Calculated properties

r2SCAN predicts that Ru₅CoHf₆ (Immm) has a volume of 16.8 Å³ per atom.

r2SCAN predicts that Pt₅Ba₂Si (I4mm) has an energy of formation of -0.80 eV per atom.